Calculated properties

Within transition-state theory on r²SCAN+rVV10, tricarbonyl(trimethylenemethane)ruthenium adsorbed on a full inhibitor layer of diethyl sulfide (bound by Et2S → C2H5S* + C2H5*; 2.2 per nm²), less one molecule per cell, on clean (100) surface of TiN (1.78 nm² cell, gas at 10 Pa) (remark: not checked against measurements; with estimated vibrations) is found to have a log10 of the equilibrium fractional coverage by the intact molecule, ignoring reactions (250 °C) of -4.2.

Within rev-vdW-DF2//r²SCAN+rVV10, the reaction RuCp2 → C10H9Ru* + H* (by C-H scission, on the surface's metal atoms; RuCp2 = bis(cyclopentadienyl)ruthenium) on (110) face of tungsten with a half monolayer of atomic oxygen adsorbed in threefold hollow positions (2×1 periodicity) (1.13 nm² cell) (remark: r2SCAN+rVV10 missed its lab check on barriers) is found to have an activation barrier (from the adsorbed state) of 0.67 eV and a transition-state energy (relative to the separated reactants) of 0.05 eV.

The reaction OH* + Si(OH)(OtBu)3 → C12H27O4Si* + H2O (Si(OH)(OtBu)3 = tris(tert-butoxy)(hydroxy)silane) at a full inhibitor layer of (dimethylamino)trimethylsilane (bound by SiMe3(NMe2) + H* → SiC3H9* + C2H7N; 2.8 per nm²), less one molecule per cell, on a-SiO$_2$ with an OH site density of 4.1 sites/nm² (1.45 nm² cell, gas at 10 Pa) was studied in transition-state theory on r²SCAN+rVV10 (remark: not checked against measurements; one patch of a glass that a learned potential made; the slab has a lower form; with estimated vibrations), where its Arrhenius activation energy of the reaction from the adsorbed state (250 °C) equals 1.46 eV, its log10 of the prefactor of the reaction from the adsorbed state in s⁻¹ (250 °C) equals 12.4, its log10 of the rate constant of the reaction from the adsorbed state in s⁻¹ (250 °C) equals -1.6, its log10 of the reverse rate constant in s⁻¹ (250 °C) equals 7.0, its Arrhenius activation energy of desorption of the gaseous product (250 °C) equals 0.31 eV and its log10 of the prefactor of desorption of the gaseous product in s⁻¹ (250 °C) equals 12.1.

Within transition-state theory on optB88-vdW//r²SCAN+rVV10, H2O adsorbed on a full inhibitor layer of iodoethane (bound by EtI → C2H5* + I*; 1.7 per nm²) on a-HfO$_2$ with an OH site density of 6.7 sites/nm² (1.19 nm² cell, gas at 10 Pa) (remark: r2SCAN+rVV10 missed its lab check on layers' densities and losses; one patch of a glass that a learned potential made) is found to have a log10 of the equilibrium fractional coverage by the intact molecule, ignoring reactions (250 °C) of -5.5.